| formula | case | functional | remark | result |
|---|---|---|---|---|
| amorphous InGaZnO_x (In/Ga/Zn molar ratio 5/1/6) | Zn atom (bonded to 4 O; 2.85 Å from the defect) at interstitial H (charge -1; as a hydroxyl; nearest metals Zn at 2.3 Å, Zn at 2.4 Å, Zn at 2.8 Å, Zn at 2.8 Å and In at 2.8 Å) | LAK on r²SCAN geometries | such values missed their lab check; a learned potential made the glass; it may ionize in a larger cell; metals trap two of the electrons, and in HSE06 such forms are almost never as stable as charge +1; includes a lasting rearrangement of the glass | ⁶⁷Zn quadrupolar coupling constant C_Q -20.3 MHz |
| monolayer MoS2 capped with amorphous Al2O3 | O dangling bond (backed by one Al) (charge +1; 0.2 Å into the amorphous Al2O3 from the interface; nearest its centre are O at 0.0 Å, S at 1.5 Å and Al at 1.9 Å) in a stack | PBEsol on HSE06+D3(BJ) geometries | atoms' shifts narrowly missed their lab check; one small model of the interface; atoms move off their sites | initial-state Mo 3d BE with the defect minus that without it, for one atom 3.5 Å from the defect center 0.31 eV; initial-state Mo 3d BE with the defect minus that without it, for one atom 3.6 Å from the defect center 0.37 eV; initial-state S 2p BE with the defect minus that without it, for one atom 3.6 Å from the defect center 0.48 eV |